Calculated properties

According to r²SCAN+rVV10, P42/nmc tetragonal Hf$_{0.5}$Zr$_{0.5}$O$_2$, Er on 6.25% of cation sites, compensating O vacancies on 1.56% of O sites (film constrained in plane to the (111) net of the polar phase, biaxially strained by +2%, own lowest-energy orientation, alloy modeled by one Hf$_{15}$Zr$_{15}$Er$_2$O$_{63}$ SQS) (remark: the tetragonal cell is distorted, and is tetragonal only on average) has a mean Born effective charge of Er of 3.95 e, a mean Born effective charge of Hf of 5.18 e, a mean Born effective charge of Zr of 5.32 e and a mean Born effective charge of O of -2.63 e.
At the r²SCAN+rVV10 level, Er-doped polar orthorhombic HfO$_2$ (Pca2₁) with Er on 6.25% of cation sites and charge-compensating vacancies on 1.56% of O sites ((001) film, in-plane biaxial strain +2%, a single quasi-random Hf$_{30}$Er$_2$O$_{63}$ configuration) shows a mean Born effective charge of Er of 3.89 e, a mean Born effective charge of Hf of 5.16 e and a mean Born effective charge of O of -2.58 e.
At the r²SCAN+rVV10 level, tetragonal (P42/nmc) ZrO2 with Er on 6.25% of the cation sites and compensating vacancies on 1.56% of the O sites (clamped to the polar phase's (111) plane at -2% biaxial strain, in its own lowest orientation, one quasi-random Zr30Er2O63 cell) shows a mean Born effective charge of Er of 3.99 e, a mean Born effective charge of Zr of 5.41 e and a mean Born effective charge of O of -2.70 e.
At the r²SCAN+rVV10 level, Er-doped polar orthorhombic ZrO$_2$ (Pca2₁) with Er on 6.25% of cation sites and charge-compensating vacancies on 1.56% of O sites (fully relaxed Zr$_{30}$Er$_2$O$_{63}$ supercell, one special quasi-random structure) shows a mean Born effective charge of Er of 3.94 e, a mean Born effective charge of Zr of 5.34 e and a mean Born effective charge of O of -2.67 e.